1. nonpolar o-phase (Pbcn) ZrO2 (010) film with 6 layers of metal ions and vacuum on both sides, indexing cell 5.0 Å × 5.6 Å × 5.2 Å, H2O uptake of 2 per 26 Å² per side: r2SCAN+rVV10 (remark: not checked against measurements; the Pbcn crystal isn't quite a minimum; it may have no barrier to the lower form; only metastable) effective coordination number in cation layer 1 (counted from the surface, mean of both faces) 5.7, effective coordination number in cation layer 2 (counted from the surface, mean of both faces) 5.7, effective coordination number in cation layer 3 (counted from the surface, mean of both faces) 5.8
2. freestanding (100)-oriented antipolar Pbca Hf0.5Zr0.5O2 thin film with a thickness of 6 cation layers, indexed using lattice parameters 10.0, 5.2 and 5.1 Å, alternating planes of hafnium and zirconium, uptake of 3 H2O per 27 Å² cell on each face: r2SCAN+rVV10 (remark: not checked against measurements) effective coordination number in cation layer 1 (counted from the surface, mean of both faces) 6.8, effective coordination number in cation layer 2 (counted from the surface, mean of both faces) 6.8, effective coordination number in cation layer 3 (counted from the surface, mean of both faces) 6.9